Simulation summary

compound & space group & system & functional & result \\
\hline
rhombohedral MnGeTe$_{3}$ & R$\bar{3}$ & ferromagnetic order & rev-vdW-DF2 & calculated band gap E$_{g}$ 0.0 eV \\
tetragonal lanthanum nickel tin oxide (La$_{2}$NiSnO$_{6}$) & P4/mmm & P = 3 GPa & LDA & magnetic moment 0.1 Bohr magnetons per atom \\
θ-tantalum nitride & P$\bar{6}$m2 & -3.6% (10$\bar{1}$0) biaxial strain & GGA-PBEsol & density of states within about 0.2 eV of the Fermi energy 0.053 states/eV per atom; energy difference ΔE with respect to the unstrained lattice 77.24 meV/atom; mean in-plane normal stress in the tension-positive convention -34.21 GPa \\
C32H30O8S2 & P-1 & - & v2-sregTM & calculated band gap E$_{g}$ 0.8 eV \\